| Formula | Symmetry | Functional | Result |
|---|---|---|---|
| LaPd3PtB | P6/mmm | DFT-r2SCAN | interband ε2 (3 eV) 15; interband ε2 (5 eV) 7.7 |
| Er2Ni12As7 | P-6 | DFT-r2SCAN | resistivity times mean free path along worst axis 51.2 ×10⁻¹⁶ Ω m² |
| KYbP2O7·2H2O | P2_1/c | DFT-r2SCAN | effective density of valence states at 300 K 9.1e+20 per cm³; distance to the next valence band of its spin 0.00 eV; distance to the valence top of the other spin 0.14 eV |
| RbPb2InCl8 | P2/m | r2SCAN+rVV10 | nearest neighbours (In–Cl) 2.52 Å; nearest neighbours (Pb–Cl) 2.81 Å; nearest neighbours (Rb–Cl) 3.11 Å |
| SrAg3Ge | I4mm | DFT-r2SCAN | mean Bader basin volume (Sr) 20.1 Å³; mean Bader basin volume (Ag) 23.6 Å³; mean Bader basin volume (Ge) 22.2 Å³ |
| TlNbO3 | R-3 | r2SCAN+rVV10 | electrons per atom (filled shells, O 2p) 4.8; band centre from the valence band top (filled shells, O 2p) -3.31 eV |
| Ca2CoF6 | P21/c | r2SCAN+U | bulk over shear modulus 1.67; longitudinal sound speed 4.57 km/s; transverse sound speed 2.64 km/s; mean sound speed 2.93 km/s; Debye temperature 364 K; minimum lattice thermal conductivity 0.95 W/(m K) |
| ZrMoGe | Pnma | DFT-r2SCAN | unscreened plasma energy of free electrons 3.04 eV; least unscreened plasma energy over polarisations 2.60 eV; lowest plasmon 19.90 eV; sunlight absorbed by an opaque piece 45 %; daylight through a 10 nm film 20 %; width of hyperbolic range 0.00 eV |
| Pd3Cu5Au3 | Cm | DFT-r2SCAN | mean Bader basin volume (Pd) 15.4 Å³; mean Bader basin volume (Cu) 11.3 Å³; mean Bader basin volume (Au) 17.7 Å³ |
| LaCo6Si6 | P6/mmm | DFT-r2SCAN | elastic constant (C11) 308 GPa; elastic constant (C12) 124 GPa; elastic constant (C13) 77.6 GPa; elastic constant (C33) 503 GPa; elastic constant (C44) 92.6 GPa |
| KLaPdO3 | C2/m | DFT-r2SCAN | bulk modulus 78 GPa |
| RbCdScCl6 | P-31c | DFT-HSE06 | theoretical band gap 5.27 eV |